orthorhombic digallium tritelluride [#44] by DFT-LDA => average volume per atom 29.4 Å³/atom